First-principles data

| compound | symmetry | system | functional | remark | result |
|---|---|---|---|---|---|
| B1 MgSe | - | neutral Se vacancy, supercell size: 54 atoms, chemical potential limit: Se-rich | DFT-LDA | doubtful: it includes the strain energy of another functional's geometry | formation enthalpy 4.26 eV |
| BiSbSeTe2 | R3m | sheet, 2 layers | r2SCAN+rVV10 | doubtful | electron affinity 4.54 eV |
| monoclinic Sn4S5TeSe2 | Cm, no. 8 | neutral Se-on-S antisite defect (site 3 of 4), 24-site supercell | DFT (r2SCAN) | - | average nearest-neighbor outward relaxation at the defect site 0.015 Å; largest displacement of a host atom 0.022 Å |
| rhombohedral Al2YLaO6 | R32, no. 155 | - | DFT (PBE) | - | effective mass of electrons 1.32 m0 |
| rhombohedral Hf2N2ClBr | R3m, no. 160 | - | DFT-LDA | without LO-TO splitting | highest optical phonon frequency at Γ 645 1/cm |
| trigonal TiZrN2 | P3m1, no. 156 | substitutional Hf on the Zr site, 1 in every 9 substituted | DFT (PBE) | - | average DOS within approximately ±0.4 eV of the Fermi level 0.292 states/eV per atom |
| tetragonal ZnNaSb (100) | P4/nmm, no. 129 | t_film = 4.4 Å | DFT-LDA | - | surface energy per unit area 0.56 J m⁻² |
| Pt2TeSe3 | P2/m | - | PBE+D3(BJ) | - | formation energy from the elements -0.37 eV per atom |